First-principles data

Task: estimate the r²SCAN result for Ti2AuN (R-3m, no. 166).
Answer: elastic stiffness constant C<sub>11</sub> 332 GPa, elastic stiffness constant C<sub>12</sub> 111 GPa, elastic stiffness constant C<sub>13</sub> 117 GPa, elastic stiffness constant C<sub>33</sub> 353 GPa, elastic stiffness constant C<sub>44</sub> 89.4 GPa and elastic stiffness constant C<sub>14</sub> 23.1 GPa

Q: What does r²SCAN give for Sc<sub>3</sub>PtGaAl<sub>2</sub>Ge<sub>2</sub> (Amm2, No. 38)?
A: The elastic stiffness constant C<sub>44</sub> is 43.2 GPa, the elastic stiffness constant C<sub>55</sub> is 87.4 GPa and the elastic stiffness constant C<sub>66</sub> is 92.3 GPa.

Task: estimate the r²SCAN result for BaAgAuZn (R3m).
Answer: elastic stiffness constant C<sub>11</sub> 91.1 GPa, elastic stiffness constant C<sub>12</sub> 44.0 GPa, elastic stiffness constant C<sub>13</sub> 30.0 GPa, elastic stiffness constant C<sub>33</sub> 66.2 GPa, elastic stiffness constant C<sub>44</sub> 15.7 GPa and elastic stiffness constant C<sub>14</sub> 2.7 GPa

Q: What does r²SCAN give for Mg<sub>3</sub>Pd<sub>3</sub>Al (R-3m, No. 166)?
A: The elastic stiffness constant C<sub>11</sub> is 159 GPa, the elastic stiffness constant C<sub>12</sub> is 81.1 GPa, the elastic stiffness constant C<sub>13</sub> is 62.8 GPa, the elastic stiffness constant C<sub>33</sub> is 148 GPa, the elastic stiffness constant C<sub>44</sub> is 26.2 GPa and the elastic stiffness constant C<sub>14</sub> is 16.1 GPa.

Q: What does r²SCAN give for Mg<sub>2</sub>Si<sub>2</sub>As<sub>3</sub>P (C2, No. 5)?
A: The elastic stiffness constant C<sub>46</sub> is 4.6 GPa.

Task: estimate the r²SCAN result for ScAg<sub>2</sub>Zn (Fm-3m, No. 225).
Answer: elastic stiffness constant C<sub>11</sub> 110 GPa, elastic stiffness constant C<sub>12</sub> 92.5 GPa and elastic stiffness constant C<sub>44</sub> 42.0 GPa

Task: estimate the r²SCAN+rVV10 result for Ba<sub>3</sub>GaS<sub>4</sub>Cl (Pnma, No. 62).
Answer: elastic stiffness constant C<sub>44</sub> 27.7 GPa, elastic stiffness constant C<sub>55</sub> 20.6 GPa and elastic stiffness constant C<sub>66</sub> 20.2 GPa

Q: What does r²SCAN give for ScTaO<sub>4</sub> (P2<sub>1</sub>/c, No. 14)?
A: The elastic stiffness constant C<sub>11</sub> is 309 GPa, the elastic stiffness constant C<sub>12</sub> is 168 GPa, the elastic stiffness constant C<sub>13</sub> is 145 GPa, the elastic stiffness constant C<sub>22</sub> is 277 GPa, the elastic stiffness constant C<sub>23</sub> is 161 GPa and the elastic stiffness constant C<sub>33</sub> is 402 GPa.

Q: What does r²SCAN give for Pd2Cu9Au (P4/mmm)?
A: The elastic stiffness constant C<sub>11</sub> is 210 GPa, the elastic stiffness constant C<sub>12</sub> is 144 GPa, the elastic stiffness constant C<sub>13</sub> is 147 GPa, the elastic stiffness constant C<sub>33</sub> is 208 GPa, the elastic stiffness constant C<sub>44</sub> is 83.6 GPa and the elastic stiffness constant C<sub>66</sub> is 81.6 GPa.

Q: What does r²SCAN+rVV10 give for HoTe<sub>3</sub> (Cmcm, No. 63)?
A: The elastic stiffness constant C<sub>44</sub> is 14.7 GPa, the elastic stiffness constant C<sub>55</sub> is 54.4 GPa and the elastic stiffness constant C<sub>66</sub> is 15.7 GPa.

Q: What does r²SCAN give for La<sub>3</sub>Ga<sub>4</sub>Al<sub>7</sub> (C2/m, No. 12)?
A: The elastic stiffness constant C<sub>11</sub> is 139 GPa, the elastic stiffness constant C<sub>12</sub> is 42.1 GPa, the elastic stiffness constant C<sub>13</sub> is 28.5 GPa, the elastic stiffness constant C<sub>22</sub> is 133 GPa, the elastic stiffness constant C<sub>23</sub> is 55.6 GPa and the elastic stiffness constant C<sub>33</sub> is 141 GPa.

Q: What does r²SCAN give for V3CrC (C2/m)?
A: The elastic stiffness constant C<sub>11</sub> is 340 GPa, the elastic stiffness constant C<sub>12</sub> is 109 GPa, the elastic stiffness constant C<sub>13</sub> is 79.8 GPa, the elastic stiffness constant C<sub>22</sub> is 386 GPa, the elastic stiffness constant C<sub>23</sub> is 91.8 GPa and the elastic stiffness constant C<sub>33</sub> is 361 GPa.